Calculations on the (100) surface of SrCoRuGe2 in I-4m2 (6.2 Å film) with DFT-HSE06 (remark: doubtful: it includes the strain energy of another functional's geometry) yield a γ_surf of 1.58 J m-2.

With LDA (VWN), we obtain for a (010)-oriented surface of Al₄RuMo in Cmmm (8.5 Å film) (remark: doubtful: it includes the strain energy of another functional's geometry) a γ_surf of 1.14 J m-2.